First-principles data

1. Cd₅Zn₂STe₆ (#1): AM05 computed widest DOS gap near the Fermi level EF 0.772 eV, computed gap between the highest occupied and lowest unoccupied levels 0.772 eV
2. La5Ag4Cu (P4/mmm), (101) surface, 7.2 Å film: GGA-PBEsol computed electronic band gap 0.00 eV
3. LiLa₂FeO₆ (#148), point defect Sc_La, 1 out of 8: r²SCAN (remark: not the ground state) cell parameter a 5.446 angstrom, c lattice constant 13.07 angstrom, average of the 9 shortest interatomic distances from the doping site 2.471 angstrom, volume change per atom -0.190 %
4. BaAgBiS₃ (#11): GGA-PBEsol volume per atom 25.4 Å^3/atom
5. Ta2V6Pd (Immm): HSE volume per atom 14.3 Å^3/atom
6. Nb₃Ru (#225), point defect Hf_Nb (next to 8 Nb), 1 out of 24: r²SCAN cell parameter a 6.441 angstrom, average of the 8 shortest interatomic distances from the doping site 2.833 angstrom, volume change per atom 0.483 %
7. BaPdS₂ (#63): evGW0@PBEsol computed electronic band gap 0.98 eV
8. Hf₂TaS₅Te (#8): r2SCAN+D3(BJ) volume per atom 22.9 Å^3/atom
9. TaMoSiC3 (P3m1), B substituting for C (next to 3 Mo and 1 Ta), 1 in 12: r²SCAN substitutional energy 0.60 eV
10. HfVO₄ (#14), (001)-oriented surface, 4.9 Å thin film: GGA-PBEsol DOS near EF (about ±0.2 eV) 0.215 states/eV per atom, near-EF spin polarization 62.28 %, largest atomic spin magnetic moment 0.636 Bohr magnetons
11. ScAl₂ (#191), (11-20)-oriented surface, 11.1 Å thin film: r²SCAN E_surf 1.36 J m-2
12. Hf₃Si₂ (#127), point defect Cd_Hf (4-fold site), Cd doping level: 16.7%: r²SCAN cell parameter a 6.913 angstrom, c lattice constant 3.721 angstrom, average of the 4 shortest interatomic distances from the doping site 2.810 angstrom, volume change per atom -0.854 %
13. AgSbSe₃ (#12), (100)-oriented surface, 13.6 Å thin film: HSE12s DOS near EF (about ±0.2 eV) 0.450 states/eV per atom
14. MgZn₃SSe₃ (#8), point defect Au_Mg, 1 out of 4: GGA-PBEsol substitutional energy 3.49 eV
15. HPbOI (#12): HSE computed widest DOS gap near the Fermi level EF 2.996 eV, computed gap between the highest occupied and lowest unoccupied levels 2.996 eV
16. Bi₄Al₃GaO₁₂ (#3): r²SCAN mean interatomic distance between gallium and its 4 nearest neighbouring atoms 1.855 angstrom, mean interatomic distance between aluminum and its 4 nearest neighbouring atoms 1.781 angstrom
17. Y₈GaGe₃Te₄ (#166), point defect V_Y⁰ (next to 3 Ge and 3 Te), 32 atoms/cell: r2SCAN+SOC DOS near EF (about ±0.4 eV) 0.523 states/eV per atom
18. Sc₅RhGa₄ (#123), (110)-oriented surface, 7.0 Å thin film: r2SCAN+SOC DOS near EF (about ±0.2 eV) 0.927 states/eV per atom
19. In₂GeS (#122), (110)-oriented surface, 4.2 Å thin film: r²SCAN E_surf 0.40 J m-2
20. ScSCl (Pmmn), sheet, 2 layers: r2SCAN+D3(BJ) mh* (harmonic average over directions) 0.469 m_e
21. Cu₁₄ZnIn (#123): GAM DOS near EF (about ±0.4 eV) 0.280 states/eV per atom
22. Ti₃Pd₅ (#123), point defect Cd_Ti (next to 9 Pd and 5 Ti), Cd doping level: 16.7%: GGA-PBEsol DOS near EF (about ±0.4 eV) 0.689 states/eV per atom
23. Hf₃TaMn₄ (#123), (110)-oriented surface, 8.7 Å thin film: GGA-PBEsol DOS near EF (about ±0.2 eV) 1.099 states/eV per atom, near-EF spin polarization -52.95 %, largest atomic spin magnetic moment 2.296 Bohr magnetons
24. GeAs₂, atomically thin sheet: DFT-LDA computed widest DOS gap near the Fermi level EF 1.287 eV, computed gap between the highest occupied and lowest unoccupied levels 1.287 eV